First-principles data

r2SCAN molecular dynamics gives the recoil ejection of Hf from the surface of (001) face of monoclinic HfO2, reconstructed while bare and then modified by O-to-S exchange at 0.9 per nm² (kick along the outward normal to the Hf atom, which has 5 Hf-O and 1 Hf-S bonds to the surface and lies 0.88 Å below the highest atom, 1.06 nm² cell at 0 K, one trajectory after a recoil of 15.38 eV, the departing fragment being the kicked atoms with any ligands that hung on them, less any that have broken away) (remark: may be off, as the trajectory didn't conserve energy well) a force pulling the departing fragment back at t = 131.11 fs of 0.37 eV/Å, a force pulling the departing fragment back at t = 172.74 fs of 0.48 eV/Å, a force pulling the departing fragment back at t = 219.7 fs of 0.38 eV/Å and a force pulling the departing fragment back at t = 269.36 fs of -0.87 eV/Å.